1. amorphous In-Ga-Zn-O (In:Ga:Zn = 1:4:1), 12 non-hydroxyl O atoms (those within 4 Å of the defect) at interstitial H (charge -1; as a hydroxyl; nearest metals Ga at 2.5 Å, Zn at 2.7 Å, In at 2.7 Å, Ga at 3.0 Å and In at 3.0 Å): r²SCAN (remark: not checked against measurements; a learned potential made the glass; it may ionize in a larger cell; metals trap two of the electrons, and in HSE06 such forms are almost never as stable as charge +1; includes a lasting rearrangement of the glass; without the cell's charged background, about 0.2 eV higher per unit of positive charge) mean O 1s ΔBE (initial state, same atoms, defective minus defect-free) -0.22 eV